Calculations on BAlN2 [R-3m] with DFT-PBEsol yield an average volume per atom of 6.8 Å^3/atom.